Computed values

| Compound | System | Theory | Remark | Relative enthalpy at 298 K (vs. separated reactants) [kJ mol⁻¹] |
|---|---|---|---|---|
| product complex of the gas-phase reaction Mo((CH3)3CN)2(N(CH3)2)2 + SiH3OH → Mo((CH3)3CN)2(N(CH3)2)(OSiH3) + HN(CH3)2 | singlet; second reactant: a molecular model of a lone silanol, in its smallest model; surface modeled: silica | PW6B95-D3(BJ)//ωB97X-D3(BJ) | not checked against measurements | -85.4 |
| intermediate of the gas-phase ligand exchange Rh(acac)(cod) + Al(CH3)2Cl → Rh(cod)Cl + Al(acac)(CH3)2 | singlet, with both the old and the new bonds; acac: acetylacetonate, cod: 1,5-cyclooctadiene | r2SCAN-D4//ωB97X-D3(BJ) | not checked against measurements | -98.9 |
| the product complex of the gas-phase ligand exchange MoO2(acac)2 + SiH2I2 → MoO2(acac)I + SiH2IOC(CH3)(CHC(CH3)(O)) | singlet; acac: acetylacetonate | PW6B95-D3(BJ)//ωB97X-D3(BJ) | not checked against measurements | -56.9 |
| reactant complex (RC) for the insertion reaction SiH(CH3)3 + GeH2 → CH3GeH2SiH(CH3)CH3 in the gas phase | S = 0 | r2SCAN-D4//ωB97X-D3(BJ) | not checked against measurements | -70.1 |
| pre-reaction complex of the gas-phase protolysis IrCl3 + HCOOH → Ir(HCOO)Cl2 + HCl | S = 1 | PW6B95-D3(BJ)//ωB97X-D3(BJ) | not checked against measurements; strong spin-orbit coupling is left out | -109.1 |
| gas-phase GaH(C2H5)2 + AlH3 ligand-exchange product complex before dissociation into GaH2(C2H5) and AlH2(C2H5) | S = 0 | r2SCAN-D4//ωB97X-D3(BJ) | not checked against measurements | -150.9 |
| reactant complex of the gas-phase protolysis Ir(acac)(cod) + H2O2 → Ir(OOH)(cod) + Hacac | singlet; Hacac: acetylacetone (enol), acac: acetylacetonate, cod: 1,5-cyclooctadiene | ωB97M-V//ωB97X-D3(BJ) | not checked against measurements | -29.2 |
| reactant complex (RC) for the insertion reaction MoBr4 + SiCl2 → Mo(SiBrCl2)Br3 in the gas phase | S = 1 | ωB97M-V//ωB97X-D3(BJ) | not checked against measurements | -31.5 |
| the reactant complex of the gas-phase oxidative addition Ru(CH2CHCHCH2)(CO)2 + CH3OH → RuH(CH2CHCHCH2)(CH3O)(CO)2 | singlet | r2SCAN-D4//ωB97X-D3(BJ) | not checked against measurements | -68.5 |
| the product complex of the gas-phase ligand exchange SiHCl2CH3 + Al(CH3)3 → SiHCl(CH3)2 + Al(CH3)2Cl | singlet | PBE0-D3(BJ)//ωB97X-D3(BJ) | not checked against measurements | -126.9 |
| the product complex of the gas-phase protolysis Ir(MeCp)(chd) + HBr → Ir(chd)Br + MeCpH | singlet; MeCpH: 1-methylcyclopentadiene, chd: 1,3-cyclohexadiene | PBE0-D3(BJ)//ωB97X-D3(BJ) | not checked against measurements | -49.2 |
| pre-reaction complex of the gas-phase protolysis Si(OCH3)4 + HCOOH → Si(OCH3)3(OCHO) + CH3OH | S = 0 | PBE0-D3(BJ)//ωB97X-D3(BJ) | not checked against measurements | -37.2 |
| the reactant complex of the gas-phase abstraction Ru(Me-amd)2(CO)2 + CH3 → Ru(CH3NC(CH3)NCH2)(Me-amd)(CO)2 + CH4 | doublet; Me-amd: N,N'-dimethylacetamidinate | ωB97M-V//ωB97X-D3(BJ) | not checked against measurements | -5.2 |
| product complex of the gas-phase protolysis Ti(N(CH3)2)2Cl2 + HI → Ti(N(CH3)2)Cl2I + HN(CH3)2 | S = 0 | PBE0-D3(BJ)//ωB97X-D3(BJ) | not checked against measurements | -114.8 |
| pre-reactive complex for gas-phase ligand exchange between SiH2(OCH3)2 and BH3 to form SiH3OCH3 and BH2OCH3 | S = 0 | PW6B95-D3(BJ)//ωB97X-D3(BJ) | not checked against measurements | -77.9 |
| reactant complex of the gas-phase protolysis Sc(MeCp)3 + CH3OH → Sc(CH3O)(MeCp)2 + MeCpH | singlet; MeCpH: 1-methylcyclopentadiene | r2SCAN-D4//ωB97X-D3(BJ) | not checked against measurements | -63.7 |